We ran r2SCAN+U on CuLiMn3O8Zn (space group No. 198) and found that its mean atomic volume is 10 A^3/atom.
When Sc2GaO4 (space group C2/m) is calculated with r2SCAN, the mean atomic volume is 12 A^3/atom.
When CuIrTi6 (space group No. 12) is calculated with r2SCAN, the mean atomic volume is 16 A^3/atom.
We ran r2SCAN on GeO4Ti (space group No. 14) and found that its mean atomic volume is 10 A^3/atom.
We ran r2SCAN on Mg3Mn2N4 (space group No. 10) and found that its mean atomic volume is 11 A^3/atom.
When CTi4 (space group No. 160) is calculated with r2SCAN, the mean atomic volume is 15 A^3/atom.
When BMoO3 (space group No. 167) is calculated with HSE06, the mean atomic volume is 10 A^3/atom.
We ran r2SCAN on YV6W (space group P4/nmm) and found that its mean atomic volume is 16 A^3/atom.
When GeTeSe (space group C2/m) is calculated with r2SCAN+rVV10, the mean atomic volume is 32 A^3/atom.
When Br7CrIn (space group No. 194) is calculated with r2SCAN+U+rVV10, the mean atomic volume is 32 A^3/atom.
We ran r2SCAN on InGeSi (space group P-3m1) and found that its mean atomic volume is 24 A^3/atom.
We ran HSE06 on AlCuSSe (space group No. 33) and found that its mean atomic volume is 20 A^3/atom.
We ran r2SCAN on Ta3C (space group P21/m) and found that its mean atomic volume is 15 A^3/atom.
We ran r2SCAN+U+rVV10 on CoCu2O5Sb (space group No. 12) and found that its mean atomic volume is 12 A^3/atom.
When Bi2S5Si (space group No. 33) is calculated with r2SCAN+rVV10, the mean atomic volume is 26 A^3/atom.
We ran r2SCAN on Ga2Ge (space group No. 64) and found that its mean atomic volume is 20 A^3/atom.
When Au6AlP3 (space group P-1) is calculated with r2SCAN+rVV10, the mean atomic volume is 18 A^3/atom.
We ran r2SCANh on O15Pb5Ta4 (space group No. 164) and found that its mean atomic volume is 13 A^3/atom.
When Fe2O7Ti2 (space group No. 9) is calculated with r2SCAN+U, the mean atomic volume is 10 A^3/atom.
When LiMgMoNiO4 (space group No. 119) is calculated with r2SCAN+U, the mean atomic volume is 10 A^3/atom.
When V9InSn2 (space group P-3c1) is calculated with r2SCAN, the mean atomic volume is 16 A^3/atom.
We ran r2SCAN on O5RuZn3 (space group No. 25) and found that its mean atomic volume is 11 A^3/atom.
We ran r2SCAN on Nb2S3 (space group No. 11) and found that its mean atomic volume is 18 A^3/atom.
We ran r2SCAN on Gd2MoO5 (space group No. 12) and found that its mean atomic volume is 14 A^3/atom.